r2SCAN predicts that SrLaAl3O7 in Cmm2, orthorhombic has a 11 component of the elastic stiffness tensor in Voigt notation of 207 GPa, a 12 component of the elastic stiffness tensor in Voigt notation of 71.9 GPa, a 13 component of the elastic stiffness tensor in Voigt notation of 66.5 GPa, a 22 component of the elastic stiffness tensor in Voigt notation of 241 GPa, a 23 component of the elastic stiffness tensor in Voigt notation of 80.2 GPa and a 33 component of the elastic stiffness tensor in Voigt notation of 191 GPa.